Calculated properties

Pd₃Ag₃Sn₂ (Pmm2) was studied in DFT (LDA), where its density of states N(E) averaged over approximately EF ± 0.2 eV equals 0.417 states/eV per atom. Within PW91, ordered W₀.₅Mo₀.₅N (P3̄m1) is found to have a density of states N(E) averaged over approximately EF ± 0.2 eV of 0.435 states/eV per atom and a mean carrier speed at the Fermi energy of 7.375 10⁵ m/s. Within DFT-PBE, Si₅C₃Ge₂ (I4̄m2) is found to have a density of states N(E) averaged over approximately EF ± 0.2 eV of 0.198 states/eV per atom. Within DFT-PBE, ordered Ta₀.₂₅Nb₀.₇₅N (Cmmm) is found to have a density of states N(E) averaged over approximately EF ± 0.2 eV of 0.465 states/eV per atom. Within DFT-PBE, ordered Sr₀.₅Ca₀.₅AlO₃ (P4/mmm) is found to have a density of states N(E) averaged over approximately EF ± 0.2 eV of 0.647 states/eV per atom. CoFe (Pm3̄m) (P = 6 GPa) was studied in DFT-PBEsol (remark: doubtful), where its density of states N(E) averaged over approximately EF ± 0.2 eV equals 0.699 states/eV per atom and its mean carrier speed at the Fermi energy equals 3.462 10⁵ m/s. Within WC, fluorite-type PtAl2 (Fm-3m) (on the lattice of PtGa2) is found to have a density of states N(E) averaged over approximately EF ± 0.2 eV of 0.397 states/eV per atom and a mean carrier speed at the Fermi energy of 9.946 10⁵ m/s. NiAs-type titanium monoantimonide (P6₃/mmc) (uniaxial ε_[0001] = +3%, ε⊥ = 0) was studied in AM05, where its density of states N(E) averaged over approximately EF ± 0.2 eV equals 0.967 states/eV per atom and its mean carrier speed at the Fermi energy equals 2.492 10⁵ m/s.